First-principles data

- ZrAl (Cmcm), 0.2 at.% excess Al: r²SCAN + transition-state theory with r²SCAN vibrations (remark: this method missed its lab check on diffusion in compounds; a lower path may exist) Arrhenius activation energy at 300 °C of the net-transport (not tracer) diffusivity of Al (along b) 3.69 eV, log10 of the net-transport (not tracer) diffusivity of Al in cm²/s at 100 °C (along b) -50.6, log10 of the net-transport (not tracer) diffusivity of Al in cm²/s at 300 °C (along b) -33.2, log10 of the net-transport (not tracer) diffusivity of Al in cm²/s at 400 °C (along b) -28.4, prefactor of the net-transport (not tracer) diffusivity of Al (along b) 0.2 cm²/s, activation volume of the net-transport (not tracer) diffusivity of Al (along b) 0.21 atomic volumes
- AlHf (Cmcm), stoichiometric compound: RPBE + transition-state theory with r²SCAN vibrations (remark: the same calculation in r2SCAN missed its lab check on diffusion in compounds; a lower path may exist) Arrhenius activation energy at 300 °C of the net-transport (not tracer) diffusivity of Al (along a) 3.29 eV, log10 of the net-transport (not tracer) diffusivity of Al in cm²/s at 100 °C (along a) -45.0, log10 of the net-transport (not tracer) diffusivity of Al in cm²/s at 300 °C (along a) -29.5, log10 of the net-transport (not tracer) diffusivity of Al in cm²/s at 400 °C (along a) -25.1
- Al (Fm-3m): r²SCAN + transition-state theory with r²SCAN vibrations (remark: this method missed its lab check on diffusion in compounds, but not in pure metals) Arrhenius activation energy at 300 °C of the net-transport (not tracer) diffusivity of Al 1.52 eV, log10 of the net-transport (not tracer) diffusivity of Al in cm²/s at 100 °C -21.3, log10 of the net-transport (not tracer) diffusivity of Al in cm²/s at 300 °C -14.1, log10 of the net-transport (not tracer) diffusivity of Al in cm²/s at 400 °C -12.1, prefactor of the net-transport (not tracer) diffusivity of Al 0.2 cm²/s, activation volume of the net-transport (not tracer) diffusivity of Al 0.98 atomic volumes
- MoAl5 (R-3c), stoichiometric compound: r²SCAN + transition-state theory with r²SCAN vibrations (remark: this method missed its lab check on diffusion in compounds; a lower path may exist) Arrhenius activation energy at 300 °C of the net-transport (not tracer) diffusivity of Al (along c) 1.68 eV, log10 of the net-transport (not tracer) diffusivity of Al in cm²/s at 100 °C (along c) -24.4, log10 of the net-transport (not tracer) diffusivity of Al in cm²/s at 300 °C (along c) -16.5, log10 of the net-transport (not tracer) diffusivity of Al in cm²/s at 400 °C (along c) -14.3, prefactor of the net-transport (not tracer) diffusivity of Al (along c) 0.02 cm²/s, activation volume of the net-transport (not tracer) diffusivity of Al (along c) 0.86 atomic volumes